When paraelectric antimony sulfoiodide is calculated with optB86b-vdW, the formation energy from the elements is -0.32 eV per atom. In the lab, SbSI (phase not stated) shows a formation enthalpy of -25.4 kcal/mol, or -0.367 eV/atom (vapour pressure measurement).